Computed values

Compound & Space group & Functional & αV/3 at 300 K [×10⁻⁶ K⁻¹] & Mean CLTE, 300 K to 1000 K [×10⁻⁶ K⁻¹] & Fully quasi-harmonic thermal expansion coefficient at 300 K [×10⁻⁶ K⁻¹] & Electronic thermal expansion coefficient αel [×10⁻⁶ K⁻¹] & Gruneisen constant at 300 K & Thermal pressure slope αV·KT at 300 K [MPa/K] \\
\hline
As2BaCr2 & I4/mmm & r2SCAN & 15.7 & 16.5 & 17.1 & 0.2 & 1.42 & 2.5 \\